Simulation summary

Task: estimate the PET-MAD (a learned potential) result for silicon diffusion via Si⁰-Si²⁺-O at the +1.0% strained SiO2/Si(001) interface (model A, entry 4, Si-Si bond length 2.37 Å, Si-O-Si bond angle 126°).
Answer: formation energy relative to the atom in crystalline Si 4.17 eV and migration barrier 0.1 eV

Q: What does PET-MAD (a learned potential) give for C migration along O-Si⁴⁺-O at the Si(001)/SiO2 interface under +4.0% strain (model B, around site 32, Si-O-Si angles 157° and 152°)?
A: The formation energy relative to the atom in crystalline Si is 3.88 eV and the energy change in the hop is 0.509 eV.

Q: What does PET-MAD (a learned potential) give for the Al hop across Si-O-Si unit no. 27 (137°), along Si(IV)-O-Si(IV), in SiO2 glass (model B)?
A: The formation energy relative to the atom in crystalline Si is 1.68 eV and the energy change in the hop is -0.139 eV.

Q: What does PET-MAD (a learned potential) give for a single As hop via Si⁰-Si²⁺-O (Si(001)/SiO2 interface, model A, entry no. 32, r(Si-Si) = 2.36 Å, θ(Si-O-Si) = 142°, strain ε = +5.0%)?
A: The formation energy relative to the atom in crystalline Si is 2.92 eV and the energy change in the hop is -0.603 eV.

Q: What does HSE06 give for the B diffusion step along O-Si⁴⁺-O (site 126, θ(Si-O-Si) = 162°, 131°) in an amorphous SiO2 network with a VO defect?
A: The formation energy relative to the atom in crystalline Si is 2.16 eV, the energy change in the hop is -1.17 eV and the migration barrier is 2.40 eV.

Task: estimate the r2SCAN (CP2K, on a learned potential's structure) result for Ge hopping along Si³⁺-Si³⁺-O at a Si(110)/SiO2 interface, model H (entry 10: Si-Si 2.32 Å, Si-O-Si 122°) at +4.0% strain.
Answer: formation energy relative to the atom in crystalline Si 2.91 eV and energy change in the hop 0.294 eV

Task: estimate the PET-MAD (a learned potential) result for Pb hopping along Si⁰-Ge(for Si²⁺)-O at a rough Si(001)/SiO2 interface (entry 7: Si-Si 2.40 Å, Si-O-Si 132°).
Answer: formation energy relative to the atom in crystalline Si 1.41 eV and energy change in the hop -1.78 eV

Task: estimate the PET-MAD (a learned potential) result for As hopping along Si²⁺-O-Sn(for Si³⁺) at a Si(110)/SiO2 interface, model A (across 30: Si-O-Si 151°) at +0.7% strain.
Answer: formation energy relative to the atom in crystalline Si 4.56 eV and energy change in the hop -1.67 eV